formula & case & theory & remark & free-surface segregation energy from an interstitial site in bulk Rh (negative if bound) (solute at its most stable site on either fracture surface) [eV] \\
\hline
N at the Σ5 (210)[001] symmetric tilt grain boundary in fcc Rh & one solute atom per 0.81 nm² & r2SCAN & not checked against measurements; the host has moments that may be an artifact & -2.37 \\